{"formula": "rocksalt potassium bromide (001)", "sg": "Fm3̄m", "case": "19.7 Å thick film", "xc": "mTASK", "ionization potential [eV]": 6.3, "measured": "KBr (Fm-3m): ionisation energy 8.37 eV (photoelectric threshold)"}
{"formula": "RhCoZnSn", "sg": "F4̄3m", "case": "Mn-for-Co substitution (MnCo), with 25% manganese", "xc": "HSE", "remark": "doubtful", "total spin moment per cell [μB]": 8.809}
{"formula": "Cu6Zn5Ge", "sg": "P2/m", "case": "(001) surface, 19.1 Å film", "xc": "GGA-PBEsol", "calculated band gap E_g [eV]": 0.0}
{"formula": "Sc₄In₃AlN₈", "sg": "Pm", "case": "neutral antisite Al on the In sublattice (AlIn) (site 2 of 3), 32-atom supercell", "xc": "r²SCAN", "calculated maximum gap around the Fermi energy [eV]": 1.468, "calculated occupied-unoccupied gap [eV]": 1.468}